Calculated properties

1. F-terminated Si(111) with one F per top-layer Si atom, etch step (*Si)3Si• + COF2(g) → (*Si)3SiF + COF(g) (the dangling bond taking F from COF2), in-plane supercell area: 1.15 nm2: transition-state theory on HSE06-D3(BJ)//r²SCAN+rVV10 (remark: this method missed its lab check on barriers; semilocal DFT tends to lower or remove radicals' barriers) base-10 logarithm of the forward rate per unoccupied site in s⁻¹, from the gas at 1 Torr, 25 °C -18.1, base-10 logarithm of the forward rate per unoccupied site in s⁻¹, from the gas at 1 Torr, 250 °C -8.9, base-10 logarithm of the forward rate per unoccupied site in s⁻¹, from the gas at 1 Torr, 600 °C -3.8, log10(k/s⁻¹) from the adsorbed state at 25 °C -11.2, log10(k/s⁻¹) from the adsorbed state at 250 °C -0.7, log10(k/s⁻¹) from the adsorbed state at 600 °C 4.9
2. (100)-oriented Si0.5Ge0.5 with every surface dimer passivated as Si–OH and Ge–H, on alternate sides of the dimer row, etch step (*Ge)(*GeH)(*Si)Si(OH) + HF(g) → (*GeH)(*Si)SiF(OH) + *GeH (HF breaking the Si-Ge back bond), Si site, nearest neighbors before the step: O 1.66 Å, Si 2.36 Å, Ge 2.39 Å, Ge 2.47 Å, bond broken: 2.39 Å, cell area: 1.22 nm²: transition-state theory on HSE06-D3(BJ)//r²SCAN+rVV10 (remark: r2SCAN+rVV10 missed its lab check on barriers; one random arrangement of the alloy) log10 of the forward rate per vacant site (s⁻¹) from the gas at a reactant partial pressure of 1 Torr and 250 °C -8.6, log10 of the forward rate per vacant site (s⁻¹) from the gas at a reactant partial pressure of 1 Torr and 600 °C -4.1, log10(k/s⁻¹) for barrier crossing from the adsorbed state at 25 °C -17.2, log10(k/s⁻¹) for barrier crossing from the adsorbed state at 250 °C -4.4, log10(k/s⁻¹) for barrier crossing from the adsorbed state at 600 °C 2.4
3. α-cristobalite SiO2(101) with 4.9 single silanols per nm², etch step (*O)3Si(OH) + HF(g) → (*O)3SiF + H2O(g) (HF replacing OH), 1.63 nm² cell: transition-state theory on ωB97M-V//r²SCAN+rVV10 with a CCSD(T) cluster correction (remark: r2SCAN+rVV10 missed its lab check on barriers) base-10 logarithm of the forward rate per unoccupied site in s⁻¹, from the gas at 1 Torr, 25 °C -10.8, base-10 logarithm of the forward rate per unoccupied site in s⁻¹, from the gas at 1 Torr, 250 °C -5.2, base-10 logarithm of the forward rate per unoccupied site in s⁻¹, from the gas at 1 Torr, 600 °C -2.2, log10(k/s⁻¹) from the adsorbed state at 25 °C -9.5, log10(k/s⁻¹) from the adsorbed state at 250 °C 0.0, log10(k/s⁻¹) from the adsorbed state at 600 °C 5.0
4. Ge(110) surface with each topmost Ge atom bonded to one H atom, etch step (*Ge)(*GeH)2GeH + H2(g) → (*Ge)(*GeH)GeH2 + *GeH2 (H2 breaking the Ge-Ge chain bond), lateral cell size: 1.36 nm²: transition-state theory on HSE06-D3(BJ)//r²SCAN+rVV10 with a ωB97M-V cluster correction (remark: r2SCAN+rVV10 missed its lab check on barriers) log10 of the forward rate per vacant site (s⁻¹) from the gas at a reactant partial pressure of 1 Torr and 25 °C -45.1, log10 of the forward rate per vacant site (s⁻¹) from the gas at a reactant partial pressure of 1 Torr and 250 °C -23.5, log10 of the forward rate per vacant site (s⁻¹) from the gas at a reactant partial pressure of 1 Torr and 600 °C -12.0